We ran PBEsol on ordered Al₀.₇₅Ga₀.₂₅Sb₀.₅As₀.₅ (Cmm2) and found that its volume per atom is 26 Å3/atom.
When a neutral vacant nitrogen site (next to 4 Nb and 2 Ta) in ordered Ta₀.₅Nb₀.₅N (Pmma) (relative to the pure elements, supercell of 32 atoms) is calculated with PET-OMat-S (machine-learned potential), the formation enthalpy is 2.0 eV.